DFT results

When MgPtSn2 (P2_1/m, No. 11) is calculated with r2SCAN, the imaginary part of the dielectric constant due to interband transitions at 3 eV is 15 and the imaginary part of the dielectric constant due to interband transitions at 5 eV is 7.3.

We ran r2SCAN on Y2RhSn (P4/mmm, No. 123) and found that its imaginary part of the dielectric constant due to interband transitions at 3 eV is 15 and its imaginary part of the dielectric constant due to interband transitions at 5 eV is 8.9.

When Zr2PdZn (P4/mmm, No. 123) is calculated with r2SCAN, the imaginary part of the dielectric constant due to interband transitions at 0.5 eV is 49, the imaginary part of the dielectric constant due to interband transitions at 0.75 eV is 51, the imaginary part of the dielectric constant due to interband transitions at 1 eV is 40, the imaginary part of the dielectric constant due to interband transitions at 1.25 eV is 30, the imaginary part of the dielectric constant due to interband transitions at 1.5 eV is 26 and the imaginary part of the dielectric constant due to interband transitions at 2 eV is 19.

When ScMnGa2 (Cmcm, No. 63) is calculated with r2SCAN, the imaginary part of the dielectric constant due to interband transitions at 0.5 eV is 29, the imaginary part of the dielectric constant due to interband transitions at 0.75 eV is 23, the imaginary part of the dielectric constant due to interband transitions at 1 eV is 24, the imaginary part of the dielectric constant due to interband transitions at 1.25 eV is 27, the imaginary part of the dielectric constant due to interband transitions at 1.5 eV is 29 and the imaginary part of the dielectric constant due to interband transitions at 2 eV is 21.

We ran r2SCAN on Pt3Si (P2_1/m, No. 11) and found that its imaginary part of the dielectric constant due to interband transitions at 3 eV is 11 and its imaginary part of the dielectric constant due to interband transitions at 5 eV is 8.5.

When BaRh3Si2 (Imma) is calculated with r2SCAN, the imaginary part of the dielectric constant due to interband transitions at 3 eV is 10 and the imaginary part of the dielectric constant due to interband transitions at 5 eV is 6.9.

We ran r2SCAN on ScRuZn (Imma, No. 74) and found that its imaginary part of the dielectric constant due to interband transitions at 3 eV is 15 and its imaginary part of the dielectric constant due to interband transitions at 5 eV is 6.9.

When Sr2Cu3AgSb4 (P-4m2) is calculated with r2SCAN, the imaginary part of the dielectric constant due to interband transitions at 0.5 eV is 37, the imaginary part of the dielectric constant due to interband transitions at 0.75 eV is 19, the imaginary part of the dielectric constant due to interband transitions at 1 eV is 12, the imaginary part of the dielectric constant due to interband transitions at 1.25 eV is 6.2, the imaginary part of the dielectric constant due to interband transitions at 1.5 eV is 4.4 and the imaginary part of the dielectric constant due to interband transitions at 2 eV is 6.9.

We ran r2SCAN on Ti6PtSn (Pm-3, No. 200) and found that its imaginary part of the dielectric constant due to interband transitions at 0.5 eV is 79, its imaginary part of the dielectric constant due to interband transitions at 0.75 eV is 65, its imaginary part of the dielectric constant due to interband transitions at 1 eV is 48, its imaginary part of the dielectric constant due to interband transitions at 1.25 eV is 48, its imaginary part of the dielectric constant due to interband transitions at 1.5 eV is 46 and its imaginary part of the dielectric constant due to interband transitions at 2 eV is 17.

When La2RhZn (P2/m, No. 10) is calculated with r2SCAN, the imaginary part of the dielectric constant due to interband transitions at 0.5 eV is 38, the imaginary part of the dielectric constant due to interband transitions at 0.75 eV is 34, the imaginary part of the dielectric constant due to interband transitions at 1 eV is 36, the imaginary part of the dielectric constant due to interband transitions at 1.25 eV is 30, the imaginary part of the dielectric constant due to interband transitions at 1.5 eV is 26 and the imaginary part of the dielectric constant due to interband transitions at 2 eV is 21.

When Sc2AsTe (P6_3/mmc, No. 194) is calculated with r2SCAN, the imaginary part of the dielectric constant due to interband transitions at 3 eV is 9.7 and the imaginary part of the dielectric constant due to interband transitions at 5 eV is 8.1.

We ran r2SCAN on CaYPd2Ga2 (P-3m1) and found that its imaginary part of the dielectric constant due to interband transitions at 3 eV is 5.9 and its imaginary part of the dielectric constant due to interband transitions at 5 eV is 5.9.

When MoFe4Ru (F-43m, No. 216) is calculated with r2SCAN, the imaginary part of the dielectric constant due to interband transitions at 3 eV is 20 and the imaginary part of the dielectric constant due to interband transitions at 5 eV is 9.5.

We ran r2SCAN on Zr3Cu4Al2 (C2/m, No. 12) and found that its imaginary part of the dielectric constant due to interband transitions at 3 eV is 12 and its imaginary part of the dielectric constant due to interband transitions at 5 eV is 11.

When Zr7Co3 (P63mc) is calculated with r2SCAN, the imaginary part of the dielectric constant due to interband transitions at 3 eV is 17 and the imaginary part of the dielectric constant due to interband transitions at 5 eV is 8.9.

We ran r2SCAN on Sc6Sb2Te3Se (C2/m, No. 12) and found that its imaginary part of the dielectric constant due to interband transitions at 0.5 eV is 47, its imaginary part of the dielectric constant due to interband transitions at 0.75 eV is 17, its imaginary part of the dielectric constant due to interband transitions at 1 eV is 12, its imaginary part of the dielectric constant due to interband transitions at 1.25 eV is 8.3, its imaginary part of the dielectric constant due to interband transitions at 1.5 eV is 8.3 and its imaginary part of the dielectric constant due to interband transitions at 2 eV is 7.6.